DFT results

Formula; System; Theory; Energy of mixing from BiSc3Se2Te4 and BiSc3Se2S4 as such sheets [meV/atom]
BiSc3Se2Te3S; isolated sheet; PBE; -15.88